Computed values

According to r²SCAN, PbCdSSe [P2/m] has a formation energy of -0.60 eV/atom.
According to r²SCAN, Sb₂S₂Se [Immm, No. 71] (remark: doubtful) has an onset of strong absorption (10 per μm) of 0.694 eV.
According to SevenNet-l3i5 (machine-learned potential), IrInF₆ [R-3m, No. 166] has a volume of 19.4 Å³/atom.
At the PBEsol level, GaSbO₄ [P1, No. 1] shows a volume of 12.6 Å³/atom.
At the MN15-L level, Nb4Mn2Ir4NiPtAl4 [I-42m] shows a density of states within about 0.4 eV of the Fermi level of 0.544 states/eV per atom.
According to r²SCAN, BaCuGa₃ [I4mm, No. 107] (+1.6% (001) biaxial strain) has a volume of 21.6 Å³/atom.
At the r²SCAN level, TlNO₂ [P3₁21, No. 152] (+2.4% (0001) biaxial strain) shows an electron effective mass of 1.20 m_e.
At the rVV10 level, C₁₄H₁₂F₄I₂N₂ [P2₁/c, No. 14] shows a formation energy of -0.32 eV/atom.
According to PBEsol, CsFe₂As₂ [I4/mmm, No. 139] has a density of states within about 0.2 eV of the Fermi level of 0.821 states/eV per atom, a spin polarisation near the Fermi level of -65.47 %, a shear modulus (Hill average) of 30.07 GPa, a Young's modulus (Hill average) of 75.66 GPa, an elastic constant C11 of 86.17 GPa and an elastic constant C12 of 42.14 GPa.
At the HISS level, Ba₂CoPtN [P4/mmm, No. 123] (under 4 GPa pressure) shows a calculated band gap of 0.00 eV.
According to N12, Ru₄Co₂MnNi [Amm2, No. 38] (remark: doubtful) has a magnetic moment of 0.18 μB/atom.
According to HSE06, Sn₈Bi₂AsP₃ [Pm, No. 6] has a calculated band gap of 0.00 eV.